Simulation summary

PBEsol gives AlIn4P2Sb3 [No. 5] an atomic volume of 29 Å³/atom.
r2SCAN predicts that the Ta-Mn compound Ta5Mn [No. 65] (under biaxial strain of -1.5% in the (001) plane) has an atomic volume of 17 Å³/atom.
PBEsol gives the Ni-Ta-Mo compound NiTaMo4 [No. 65] an atomic volume of 15 Å³/atom.
r2SCAN predicts that Cd2K2SSeTe [No. 8] (under biaxial strain of -0.75% in the (001) plane) has an atomic volume of 31 Å³/atom.
PBEsol predicts that O8SiSnTi2 [No. 44] has an atomic volume of 10 Å³/atom.
PBEsol gives the Ca-Mg-Tl-Al compound CaMgTl2Al [No. 119] an atomic volume of 25 Å³/atom.
BEEF-vdW predicts that Sr6AlGaO2 [P4/mmm] (P4/mmm order with 67% unlike pairs) has an atomic volume of 28 Å³/atom.
PBEsol predicts that Al3As4Ga5N4 [No. 160] has an atomic volume of 16 Å³/atom.